Formula  Space group  Theory  Result
Zn2In2S5  R3m  r2SCAN+rVV10  mean Bader basin volume (Zn) 13.4 Å³; mean Bader basin volume (In) 16.8 Å³; mean Bader basin volume (S) 27.2 Å³
Mn9Fe4Ga11  Cmmm  DFT (r2SCAN)  mean Bader basin volume (Mn) 12.7 Å³; mean Bader basin volume (Fe) 13.3 Å³; mean Bader basin volume (Ga) 15.3 Å³
Fr2Th(AsO4)2  No. 141  DFT (r2SCAN)  mean Bader basin volume (Fr) 39.3 Å³; mean Bader basin volume (Th) 17.5 Å³; mean Bader basin volume (As) 8.1 Å³; mean Bader basin volume (O) 16.9 Å³
PdZn5  No. 65  DFT (r2SCAN)  mean Bader basin volume (Pd) 17.6 Å³; mean Bader basin volume (Zn) 13.1 Å³
Y2PdAl6  No. 164  DFT (r2SCAN)  mean Bader basin volume (Y) 16.4 Å³; mean Bader basin volume (Pd) 28.6 Å³; mean Bader basin volume (Al) 18.2 Å³
RbLu2CuSeS3  No. 63  DFT (r2SCAN)  mean Bader basin volume (Rb) 24.4 Å³; mean Bader basin volume (Lu) 14.3 Å³; mean Bader basin volume (Cu) 13.4 Å³; mean Bader basin volume (Se) 30.2 Å³; mean Bader basin volume (S) 29.4 Å³
La2Fe5C4  No. 69  DFT (r2SCAN)  mean Bader basin volume (La) 18.4 Å³; mean Bader basin volume (Fe) 10.1 Å³; mean Bader basin volume (C) 10.5 Å³
Na4AgAuAs2  No. 12  DFT (r2SCAN)  mean Bader basin volume (Na) 10.3 Å³; mean Bader basin volume (Ag) 27.9 Å³; mean Bader basin volume (Au) 32.5 Å³; mean Bader basin volume (As) 39.5 Å³